Calculated properties

With DFT-r2SCAN, we obtain for the (041) surface of Sc5Re2C7 (space group Cmmm) an E_vac − EF of 3.40 eV. With DFT-r2SCAN, we obtain for the (011) surface of Sc5Ga2O2 (space group Imma) an E_vac − EF of 3.56 eV.